* La6AgIn5 [Cmmm]: r2SCAN Fermi-level density of states 0.82 per eV per atom